{"formula": "TaN", "sg": "P-62m", "case": "ε phase, (11-20)[0001] shear, other stress components relaxed", "xc": "RPBE", "true shear stress (at 17.5% shear strain) [GPa]": 22.8, "true shear stress (at 19.2% shear strain) [GPa]": 22.3, "true shear stress (at 21% shear strain) [GPa]": 21.3}
{"formula": "amorphous indium gallium oxide with an atomic In:Ga ratio of 2:1", "case": "Ga atom (neighbours O at 1.82, 1.82, 1.85 and 1.95 Å; nearest metal In at 3.04 Å; 3.04 Å from the defect) at interstitial H (charge +1; as a hydroxyl; nearest metals In at 2.5 Å, In at 2.5 Å, In at 2.6 Å, In at 2.9 Å and Ga at 3.0 Å)", "xc": "r2SCAN", "remark": "not checked against measurements; a learned potential made the glass; without the cell's charged background, about 0.2 eV higher per unit of positive charge; with the core hole its sign may differ", "initial-state Ga 1s binding-energy shift (relative to its element's mean in the defect-free film) [eV]": -0.29, "initial-state Ga 1s binding-energy shift (relative to the same atom without the defect) [eV]": 0.21}
{"formula": "alpha-quartz SiO2", "case": "zirconium-on-silicon substitution adjacent to a native oxygen interstitial, charge -1, spin 1/2, about C1 symmetry, nucleus: O with 1 Si at 1.68 Å and 1 Zr at 2.05 Å, part of the defect, 2.04 Å from the atom with the most spin", "xc": "PBEsol on HSE06 geometries", "isotropic ¹⁷O hyperfine coupling a [MHz]": -13.9, "axial ¹⁷O hyperfine coupling b (A∥ = a + 2b) [MHz]": -70.2, "quadrupole coupling eQVzz/h of ¹⁷O [MHz]": -4.60, "net spin on the atom (in its Voronoi cell) [electrons]": 0.429}
{"formula": "Nb_Mo in MoSi2(112) (tetragonal, Si-terminated, site depth 3.1 Å)", "xc": "r2SCAN+rVV10 on rescaled rev-vdW-DF2 geometries", "remark": "the same calculation in rev-vdW-DF2 missed its lab check on pure metals", "substitution energy (Nb taken from solid Nb, Mo returned to solid Mo) [eV]": 0.22, "segregation energy (from the like site 5.0 Å deep, negative if this site is favored) [eV]": -0.09}
{"formula": "monoclinic HfO2", "case": "indium-on-hafnium substitution adjacent to a hydrogen interstitial defect, total magnetic moment 0 μB for q = 0 and 1 μB for q = -1", "xc": "HSE06", "remark": "one charge is never the lowest (negative U)", "mass-weighted displacement ΔQ between the charge states (0/-1) [amu^½ Å]": 2.32, "largest displacement of an atom between the charge states (0/-1) [Å]": 0.19}
{"formula": "beta-Si3N4", "case": "hafnium-on-silicon substitution adjacent to a magnesium-on-silicon substitution, total magnetic moment 1 μB for q = -1 and 0 μB for q = -2", "xc": "HISS", "remark": "such barriers missed their lab check, and real ones can be far lower", "Marcus capture barrier (hole capture at charge -2) [eV]": 0.31}
{"formula": "monoclinic ZrO2", "case": "niobium-on-zirconium substitution adjacent to a silicon-on-zirconium substitution, charge -1, spin 1, about C1 symmetry, nucleus: Zr with 7 O at 2.07 to 2.26 Å, 3.45 Å from the atom with the most spin", "xc": "PBEsol on HSE06 geometries", "remark": "hardly checked against measurements for such a metal; the isotropic part is numerically unsure by about 3 MHz; the isotropic part lacks core polarization", "isotropic ⁹¹Zr hyperfine coupling a [MHz]": -4.21}
{"formula": "wurtzite GaN with Be on 16.7% of the cation sites and Ge on 16.7% of the cation sites", "case": "stress-free, one quasi-random Ga32Be8Ge8N48 cell", "xc": "r2SCAN+rVV10", "mean Bader charge of Ga [e]": 1.66, "mean Bader charge of Be [e]": 1.73, "mean Bader charge of Ge [e]": 2.07, "mean Bader charge of N [e]": -1.74}
{"formula": "stibnite Sb2S3", "sg": "Pnma", "case": "interstitial P, with the pure elements as reservoirs", "xc": "rev-vdW-DF2 with HSE06 band edges", "remark": "a lower state may be missing; not checked against measurements", "formation energy with Fermi level in mid gap [eV]": 1.00, "most stable charge with Fermi level in mid gap [e]": 3}
{"formula": "amorphous Ga2O3", "case": "O atom (bonded to 3 Ga; 3.16 Å from the defect) at interstitial H (charge -1; as H on metal; nearest metals Ga at 1.7 Å, Ga at 1.9 Å, Ga at 2.8 Å, Ga at 3.2 Å and Ga at 3.3 Å)", "xc": "HSE06 on r2SCAN geometries", "remark": "such values missed their lab check; a learned potential made the glass; usually not the lowest form at this charge", "quadrupole coupling C_Q of ¹⁷O [MHz]": 6.75}
{"formula": "GaN", "case": "calcium-on-gallium substitution adjacent to a magnesium-on-gallium substitution, charge 0, spin 1, about C1 symmetry, nucleus: Ga with 4 N at 1.93 to 1.95 Å, 5.38 Å from the atom with the most spin", "xc": "PBEsol on HSE06 geometries", "remark": "the isotropic part lacks core polarization", "isotropic ⁶⁹Ga hyperfine coupling a [MHz]": -25.6, "axial ⁶⁹Ga hyperfine coupling b (A∥ = a + 2b) [MHz]": 1.11}
{"formula": "C on Si's site with added H near the interface of SiO2 on Si0.75Ge0.25(001) strained to Si", "case": "3.5 angstroms inside the Si0.75Ge0.25 from interface 1", "xc": "HSE06", "remark": "one site in one model; not checked against measurements", "binding energy (positive if bound) relative to interstitial H 8.3 Å into the Si0.75Ge0.25 (Fermi level at the VBM of Si0.75Ge0.25) [eV]": 0.85, "binding energy (positive if bound) relative to interstitial H 8.3 Å into the Si0.75Ge0.25 (Fermi level at mid-gap of Si0.75Ge0.25) [eV]": 1.30, "binding energy (positive if bound) relative to interstitial H 8.3 Å into the Si0.75Ge0.25 (Fermi level at the CBM of Si0.75Ge0.25) [eV]": 1.13}
{"formula": "amorphous Si2N2O with 1.7 NH2, 3.4 OH and 3.4 NH per nm²", "case": "etch step (*N)(*O)2Si(NH2) + HF(g) → (*O)2SiF(NH2) + *NH (HF breaking the Si-N back bond), at the Si that starts bonded to O at 1.63, O at 1.64, N at 1.71 and N at 1.72 Å, whose 1.72 Å bond breaks, 1.18 nm² cell", "xc": "r2SCAN+rVV10", "remark": "one patch of a glass that a learned potential made; one site of one small amorphous model; the surface is metastable, as it has a lower form", "calculated gap of the thin slab with its surface states (before the step) [eV]": 4.44, "calculated gap of the thin slab with its surface states (at the transition state) [eV]": 4.44}
{"formula": "Mo", "sg": "Im-3m", "case": "W_Mo + O_i defect complex, supercell of 108 sites, pair distance 2.05 Å, 2 shared host neighbours, O with 3 neighbouring Mo", "xc": "PBEsol on rescaled r2SCAN geometries", "remark": "not checked against measurements", "binding energy (positive if they attract) [eV]": -0.114}
{"formula": "amorphous In-Ga-Zn-O (In:Ga:Zn = 1:3:6)", "case": "O atom (bonded to 2 In and 2 Zn; 3.15 Å from the defect) at interstitial H (charge +1; as a hydroxyl; nearest metals Zn at 2.3 Å, Ga at 2.5 Å, Ga at 2.6 Å, Zn at 2.7 Å and Ga at 3.1 Å)", "xc": "r2SCAN", "remark": "such values missed their lab check; a learned potential made the glass", "quadrupole coupling C_Q of ¹⁷O [MHz]": 2.28, "field-gradient asymmetry η": 0.35}
{"formula": "wurtzite-structured Zn0.67Mg0.33O(0001) thin film with nitrogen-terminated MoN(0001) top and bottom electrodes shorted together", "case": "t = 8 cation layers, ordered zigzag chains of minority cations, MoN (NiAs type) strained to film, monodomain, abrupt interfaces", "xc": "RPBE on r2SCAN+rVV10 geometries", "remark": "the same calculation in r2SCAN+rVV10 missed its lab check; an electrode reconstructed; carriers spilled into the film in r2SCAN+rVV10, so barriers and fields reflect a pinned band edge, not the interface; includes any change in the interface's bonding", "change in the electron barrier on polarization switching (pointing away from the electrode minus toward it) [eV]": 0.49}
{"formula": "reaction TiCpCl3* + H* → TiCpCl2* + HCl* on Al-terminated γ-TiAl(110) precovered with 6.6 H per nm²", "case": "in-plane cell area 1.37 nm²", "xc": "rev-vdW-DF2", "remark": "this method missed its lab check on clean surfaces' barriers; the layer has a lower arrangement that the search missed; the path's real top is probably higher; only an estimate, as no saddle converged; it binds differently on the clean surface; the clean surface's value is doubtful", "energy of the transition state less that on the clean surface, both relative to the gas [eV]": 0.09}
{"formula": "the 180° domain wall on (010) in polar orthorhombic (Pca21) Hf0.5Zr0.5O2", "case": "with the tetragonal pattern kept and the polar layers shifted by half a cell, cations ordered in planes that alternate along a", "xc": "HSE06 on r2SCAN+rVV10 geometries", "remark": "not checked against measurements", "calculated band gap (of a single domain, on the supercell's k-mesh) [eV]": 5.7, "calculated band gap (with the walls, on the supercell's k-mesh) [eV]": 5.7, "valence band edge relative to a single domain's [eV]": 0.06, "conduction band edge relative to a single domain's [eV]": 0.01}
{"formula": "hydroxylated wurtzite ZnO(0001), with 5.6 bridging OH per nm²", "case": "surface O atom (bonded to Zn, and to Si of the adsorbate; accepting an H bond from O; 0.7 Å above the adsorbate-free surface's top heavy atom) beside reacted SiHMe3 (split into C3H9Si (on O) and H (on Zn)), coverage 0.92 per nm²", "xc": "r2SCAN on r2SCAN+rVV10 geometries", "remark": "the slab has an unscreened polarization field; other products may be lower", "Bader charge of O (ground state) [e]": -1.51, "Bader charge of O (with the core hole, counting its charge) [e]": -0.88}
{"formula": "reaction Rh(acac)(cod)* → Rh(acac)* + cod* on Rh(111) precovered with 7.6 O per nm²", "case": "1.57 nm² cell, acac: acetylacetonate, cod: 1,5-cyclooctadiene", "xc": "harmonic transition-state theory on optB88-vdW//rev-vdW-DF2", "remark": "the same calculation in rev-vdW-DF2 missed its lab check on clean surfaces' barriers; the layer has a lower arrangement that the search missed; the layer rearranges into a higher form than its reference, and a lower one may exist; the search may have missed a lower arrangement of the layer; only an estimate, as no saddle converged; may be too fast, as any rise to the separated fragments isn't counted", "log10 of the reaction probability per collision from the gas (300 °C, if the layer doesn't block it)": -0.5}
{"formula": "one Nb atom on suspended single-layer 1H-WS2 with a vacancy cluster of one W plus its six nearest-neighbour S atoms", "case": "at the saddle point for penetration through the sheet", "xc": "r2SCAN+rVV10", "distance from the sheet's mid-plane [Å]": 0.43, "Bader charge of Nb [e]": 0.87, "Hirshfeld moment of Nb [μB]": 0.25, "net spin moment [μB]": 1, "shortest Nb-W distance [Å]": 2.93, "deformation energy of the sheet [eV]": 0.78}
{"formula": "HF2⁻ attack on a MoO2(OH)-OMoO2OH cluster representing MoO3 with Mo–O bond rupture in aqueous medium", "case": "6 additional explicit waters, etchant concentration 1 mol/L, via initial coordination of the entering group to the metal", "xc": "ωB97M-V/C-PCM//B3LYP-D4", "remark": "this method missed its lab check; the change with temperature is unreliable; the metal has fewer neighbors than in many solids, so may react far more easily than its film; the metal may hold too few waters; ωB97M-V's barriers on metals are below measured ones; forms with a further bridge, which can be much lower, were left out", "log10 of the Eyring rate per bond in s⁻¹ (80 °C, 1 mol/L of etchant)": 7.7}
{"formula": "amorphous InGaZnO4 of low density (5.24 g/cm³)", "case": "O atom (bonded to 2 Ga and 1 Zn; 2.69 Å from the defect) at an O vacancy with one H 3.1 Å away (charge -1; as H on metal; the missing O was bonded to 1 In, 2 Ga and 1 Zn; the metals nearest to the vacant site are Zn at 1.6 Å, In at 2.0 Å, Ga at 2.3 Å, In at 3.2 Å and Ga at 3.4 Å)", "xc": "r2SCAN", "remark": "not checked against measurements; a learned potential made the glass; it may ionize in a larger cell; metals trap two of the electrons, and in HSE06 such forms are almost never as stable as charge +1; without the cell's charged background, about 0.2 eV higher per unit of positive charge; with the core hole its sign may differ", "initial-state O 1s binding-energy shift (relative to its element's mean in the defect-free film) [eV]": -0.10, "initial-state O 1s binding-energy shift (relative to the same atom without the defect) [eV]": -0.02}
{"formula": "unsupported (001) nanosheet comprising 6 cationic layers of orthorhombic Pca21-Hf0.5Zr0.5O2", "case": "polar axis c, Hf and Zr in alternating planes, 1×2 cell, with 2 OH⁻ on the positive face and 2 H⁺ on the negative face, doped with 2 Ga for Hf and 1 O vacancy per 53 Å² cell, dopants in the outermost cation layer at the negative face", "xc": "r2SCAN+rVV10", "remark": "not checked against measurements; includes a lasting rearrangement of the host", "solution energy (taking up β-Ga2O3 and giving off monoclinic HfO2) [eV per Ga]": -0.121}